| Compound | Space group | Case | Functional | Remark | Result |
|---|---|---|---|---|---|
| MgCdGa4O8 | F-43m, cubic | - | GGA-PBEsol | doubtful | hole effective mass m_h* harmonically averaged over directions 3.066 m_0 |
| rutile SnO2 | P42/mnm | +2% biaxial strain in the (001) plane | SCAN | - | lowest optical phonon frequency at Γ (imaginary shown as negative) 144.4 cm^-1 |